Calculated properties

We ran r²SCAN ΔSCF on a Zn atom (neighbours O at 1.99, 1.99 and 2.03 Å; H at 1.76 Å; nearest metal Ga at 2.89 Å; 1.76 Å from the defect) at an O vacancy holding one H (charge +1; as H on metal; the missing O was bonded to 3 In and 1 Zn; nearest metals In at 1.8 Å, In at 2.5 Å, In at 2.8 Å, In at 2.9 Å and Zn at 3.0 Å) in low-density amorphous structure of InGaZnO₄ at 5.53 grams per cubic centimetre (remark: not checked against measurements; a learned potential made the glass; without the cell's charged background, about 0.2 eV higher per unit of positive charge) and found that its Zn 2p BE shift vs. mean Zn BE of the defect-free film is 0.52 eV.